- zinc blende InP (#216), In-site C (CIn), charge +1: HSE06 distance from C to P (the 4 nearest P) 1.99 Å, stretching force constant between C and P (the 4 nearest P) 4.1 eV/Å²